Calculated properties

compound	space group	case	theory	γ_surf [J/m²]
B1 SrTe(110) surface	-	top layer SrTe, then SrTe	r2SCAN+rVV10	0.76
Zn2CuY2(001) surface	C2/m	top layer Zn, then Cu	r2SCAN	1.21
C4H8Li2O8	P-1	(1-11) surface, ending in H (out of C2H3) over HO, HO, O, C2H2 (out of C2H3) and H	r2SCAN+rVV10	0.34
Ag2S	Cmcm	(102) surface, ending in Ag2S over Ag2S	r2SCAN	0.31